Computed values

Σ41 (540)[001] symmetric tilt grain boundary in bcc Mo by PBEsol + Landauer transport (remark: the same calculation in r2SCAN missed its lab check) -> specific resistance 0.486 fΩ m², mean electron reflection probability 37.1 %, Landauer conductance per area 0.7630 ×10¹⁵ S/m²
perovskite cell of 8 SrTiO₃ units with 4 of its strontium atoms replaced by barium, one quasi-random cell, (110) film at +2% biaxial strain, space group Cc by r2SCAN+rVV10 (remark: not checked against measurements; for one orientation of the dopants) -> strain energy relative to the stress-free cell 41.4 meV per formula unit, mean in-plane stress (positive if tensile) 5.2 GPa
LaRh in Cmcm, r2SCAN structure, axes a < c < b by r2SCAN + Boltzmann transport with a constant mean free path (remark: not checked against measurements) -> transverse orbital magnetoresistance Δρ/ρ (averaged over three axes, with field times mean free path at 100 T nm) 2.4 %, transverse orbital magnetoresistance Δρ/ρ (averaged over three axes, with field times mean free path at 1000 T nm) 72 %, longitudinal orbital magnetoresistance Δρ/ρ (averaged over three axes, with field times mean free path at 100 T nm) 1.0 %, longitudinal orbital magnetoresistance Δρ/ρ (averaged over three axes, with field times mean free path at 1000 T nm) 24 %
α-cristobalite SiO₂(101) slab with single (Q3) silanols at a coverage of 4.9 nm⁻², Si atom (in a molecule with no bond to the surface; bonded to O and 3 C) of intact adsorbed SiMe3(OMe), coverage 0.61 per nm² by r2SCAN on r2SCAN+rVV10 geometries -> Bader charge of Si (ground state) 2.90 e, Bader charge of Si (with the core hole, counting its charge) 2.18 e, adsorbate's gain of Bader electrons with the core hole (which overstates the charge transfer) 0.06
silicon nitride wet-etch step in which aqueous H₃O⁺ breaks the Si-N bond of the model cluster Si(NH₂)₂(OH)-NHSiH₃ by acid hydrolysis, no further explicit waters, etchant at 1 mol/L, associative path by LC-ωPBE-D3(BJ)/SMD//B3LYP-D4 (remark: this method missed its lab check; probably overstates the barrier, as another protonated group would leave first; with so few waters the separated reactants lie too high, so the etchant seems too reactive; ωB97M-V's Si-N barriers are far below those from measured etch rates) -> Gibbs energy barrier at 25 °C (largest rise from the reactants or any minimum reached first) 122.2 kJ/mol, log10 of the Eyring rate per bond in s⁻¹ (25 °C, 1 mol/L of etchant) -8.6
diamond cubic silicon in Fd-3m, Cu_{Si}, charge 0, spin 1/2, about Cs symmetry, nucleus: Si with 3 Si at 2.34 to 2.37 Å and 1 Cu at 2.37 Å, with the most spin, mean of 2 alike by PBEsol on HSE06 geometries (remark: not the lowest state that a search found; not HSE06's ground state; a mean over unlike nuclei or directions; may be spin-contaminated; sensitive to the k-mesh) -> net spin on the atom (in its Voronoi cell) 0.131 electrons
α-gallium nitride, Al–vacancy pair moving on the Ga sublattice, path: the lowest for long-range travel within one plane, charge -3 by DFT (r2SCAN) (remark: a rival form or path lies close; not checked against measurements) -> migration barrier at a hydrostatic volume change of -1.5% 2.191 eV, migration barrier at a hydrostatic volume change of +1.5% 2.313 eV, migration barrier at -2% biaxial strain in the (001) plane 2.091 eV, migration barrier at +2% biaxial strain in the (001) plane 2.400 eV, migration barrier at -1% strain under uniaxial stress along [100] in the most favourable orientation 2.128 eV, migration barrier at +1% strain under uniaxial stress along [100] in the most favourable orientation 2.230 eV
S adsorbed on clean Ru(0001), coverage 1.3 nm⁻², 0.76 nm² cell by RPBE//r2SCAN+rVV10 (remark: r2SCAN+rVV10 missed its lab check on level shifts) -> work function 4.86 eV, change in work function from the unmodified surface 0.06 eV
glassy AlN, one Kr atom, at one cell's lowest site, centred 2.5 Å from the nearest atom of the undisturbed glass, closest contact Kr to Al 2.61 Å, at rest by r2SCAN+rVV10 (remark: a learned potential made the glass) -> Bader charge of Kr -0.13 e, largest displacement of an atom of the glass 0.19 Å, strain energy of the glass 0.35 eV
BaZrO₃ with the perovskite structure, (110) film at 0% biaxial strain, space group C2/c, pseudocubic axes a ≤ b by PBEsol on r2SCAN+rVV10 geometries (remark: this method missed its lab check; its symmetry isn't settled) -> optical permittivity along a 4.93, optical permittivity along b 4.94, optical permittivity along c 4.93
free-standing (011) slab of polar orthorhombic (Pca21) ZrO₂ with 12 cation layers, polar axis c, with 1 × (F⁻ added on the positive face and O replaced by F on the negative face) per 38 Å² cell by r2SCAN+rVV10 (remark: not checked against measurements) -> polar displacement in the film's middle as a share of the bulk's (along the bulk's direction) 104 %, polar displacement of the cations relative to the anions in the film's middle (in-plane magnitude) 0.206 Å, polar displacement of the cations relative to the anions in the film's middle (toward the positive face) 0.220 Å
oxygen vacancy with 2 incorporated hydrogen atoms near the interface of amorphous HfO₂ on amorphous In₂O₃, 2.4 Å into the amorphous In2O3 from interface 1 by HISS (remark: one site in one model; a lower structure may be missing; the passivant doesn't stay bonded at the defect; a nearby site is lower; a lower state of another sort isn't counted; not checked against measurements) -> passivation reaction energy (negative if exothermic) exchanging atoms with H2 molecules (Fermi level at mid-gap of amorphous In2O3) -3.14 eV
amorphous MoO3 with 4.1 OH per nm² (a model of molybdenum's native oxide), reaction O-H* + Hf(NMe2)4 → O-Hf(NMe2)3* + HNMe2 (Hf(NMe2)4 = tetrakis(dimethylamido)hafnium) at a full inhibitor layer of acetic acid (bound by AcOH + OH* → C2H3O2* + H2O; 4.1 per nm²), less one molecule per cell,, 1.46 nm² cell, gas at 10 Pa by transition-state theory on r2SCAN+rVV10 (remark: not checked against measurements; a structure isn't fully relaxed; from a constrained structure, not a true saddle; its electronic state is in doubt; one patch of a glass that a learned potential made; the reference layer relaxed to a lower form; the true top may be higher; with estimated vibrations) -> Arrhenius activation energy of the reaction from the adsorbed state (250 °C) 0.22 eV, log10 of the prefactor of the reaction from the adsorbed state in s⁻¹ (250 °C) 13.1, log10 of the rate constant of the reaction from the adsorbed state in s⁻¹ (250 °C) 11.0
Al in Fm-3m, cleavage through a sheet of Re on Al sites in the (111) plane, 3.63 Re per nm² or 1 per 4 primitive cells of the plane, neutral cell, cut between atomic planes 2.30 Å apart by PBEsol on rescaled r2SCAN geometries (remark: not checked against measurements) -> change in the rigid work of separation per Re atom (from the pure crystal's) 1.00 eV, peak traction (in rigid separation, estimated at r2SCAN's peak opening) 16.6 GPa, relative change in the peak traction (from the pure crystal's, estimated at r2SCAN's peak opening) 36.4 %
aqueous hydrolysis step [Si(C₂O₄)(OH)₃]⁻ + H₂O → [Si(C₂O₄)(OH)₄]²⁻ + H⁺, ligand, in any protonation state: oxalate by ωB97M-V/SMD//B3LYP-D4 with 12 explicit outer waters (remark: this method missed its lab check; the method's mean absolute error on like measurements is 1.6 log units) -> pKa at 25 °C 8.1, standard Gibbs energy of reaction at 25 °C 46.1 kJ/mol
CH₃C(CH)O_ads on rhodium (111) by RPBE//rev-vdW-DF2 (remark: the same calculation in rev-vdW-DF2 missed its lab check) -> formation energy (against CH4(g), H2O(g) and H2(g)) 3.68 eV
pair of neutral Na and Cs atoms in vacuum, lowest electronic state found, relative to the separate atoms by scalar-relativistic CCSD(T) (remark: not checked against measurements; the basis may hold a barely bound electron too tightly) -> interaction energy (0.35 Å apart) 3026.9 eV
gaseous WFCl5, name: pentachlorofluorotungsten by ωB97M-V//ωB97X-D3(BJ) -> change in the cation's energy on relaxing from the neutral's geometry -1.10 eV, change in the anion's energy on relaxing from the neutral's geometry -0.24 eV
nickel monosilicide in Pnma, randomly distributed Ni_Si substitutional defects, 12.0 per 100 lattice sites, or 24% of the Si sites by r2SCAN on PBEsol geometries (remark: the lattice partly rebuilt itself on relaxing; a cell changed shape, which a film might not allow) -> rough share of the projected density of states at the Fermi level (on Ni) 91 %, rough share of the projected density of states at the Fermi level (on Si) 9 %
non-crystalline InGaZnO₄, O atom (bonded to 3 In and 1 Zn; 3.17 Å from the defect) at an O vacancy holding one H (charge -1; as H on metal; the missing O was bonded to 1 Ga and 3 Zn; nearest metals Zn at 1.8 Å, Zn at 1.9 Å, Zn at 2.0 Å, Ga at 3.0 Å and In at 3.3 Å) by LAK on r2SCAN geometries (remark: such values missed their lab check; a learned potential made the glass; it may ionize in a larger cell; metals trap two of the electrons, and in HSE06 such forms are almost never as stable as charge +1) -> quadrupole coupling C_Q of ¹⁷O -3.01 MHz
gaseous SnCl(OEt), name: chloro(ethoxo)tin by B2GP-PLYP-D3(BJ)//ωB97X-D3(BJ) (remark: not checked against measurements; an electronic state is unsure) -> vertical ionization energy 10.15 eV
CH₃CH(CH₃)NC(CH₃)NC(CH₃)CH₃* → CH₃CH(CH₃)NC(CH₃)NC(CH₂)CH₃* + H* step on the Ni-terminated δ-Ni₂Si(100) slab (axes b < a < c) by harmonic transition-state theory on r2SCAN+rVV10//rev-vdW-DF2 (remark: the same calculation in rev-vdW-DF2 missed its lab check on barriers) -> log10 of the forward rate constant in s⁻¹ (200 °C) 7.3, log10 of the forward rate constant in s⁻¹ (300 °C) 8.2, log10 of the forward rate constant in s⁻¹ (400 °C) 8.9, log10 of the backward rate constant in s⁻¹ (300 °C, per site at unit coverages) 6.8, log10 of the reaction probability per collision from the gas (300 °C) 0.0
gas-phase dissociative electron attachment e⁻ + BH2(SiMe3) → BH(SiMe3)⁻ + H by CCSD(T)//ωB97X-D3(BJ) (remark: not checked against measurements) -> thermochemical threshold energy at 0 K 3.37 eV
hydroxylated α-Al₂O₃(0001) surface (15.3 bridging OH nm⁻²), reaction O-H* + HfI4 → O-HfI3* + HI (first ligand exchange), 1.37 nm² cell by HSE06-D3(BJ)//r2SCAN+rVV10 (remark: not checked against measurements) -> reaction energy (from the separated reactants to the separated products) -1.92 eV, reaction energy (from the separated reactants to the separated products, at the best site found) -2.52 eV, reaction energy (from the separated reactants to the adsorbed products, before desorption) -2.46 eV, desorption energy of the gaseous product 0.54 eV